formula & space group & method & result \\
\hline
ordered LaSn0.5Ge0.5 & No. 11 & DFT-r2SCAN & ε_2 at 0.5 eV excluding the intraband (Drude) term 22; ε_2 at 0.75 eV excluding the intraband (Drude) term 18; ε_2 at 1 eV excluding the intraband (Drude) term 17; ε_2 at 1.25 eV excluding the intraband (Drude) term 16; ε_2 at 1.5 eV excluding the intraband (Drude) term 15; ε_2 at 2 eV excluding the intraband (Drude) term 15 \\
CaLa2Rh4As3 & No. 115 & DFT-r2SCAN & ε_2 at 3 eV excluding the intraband (Drude) term 16; ε_2 at 5 eV excluding the intraband (Drude) term 7.9 \\
Pd6SnSb2 & No. 189 & DFT-r2SCAN & ε_2 at 3 eV excluding the intraband (Drude) term 9.5; ε_2 at 5 eV excluding the intraband (Drude) term 6.7 \\
CuZn2Ga8 & No. 123 & DFT-r2SCAN & ε_2 at 0.5 eV excluding the intraband (Drude) term 199; ε_2 at 0.75 eV excluding the intraband (Drude) term 108; ε_2 at 1 eV excluding the intraband (Drude) term 85; ε_2 at 1.25 eV excluding the intraband (Drude) term 56; ε_2 at 1.5 eV excluding the intraband (Drude) term 41; ε_2 at 2 eV excluding the intraband (Drude) term 26 \\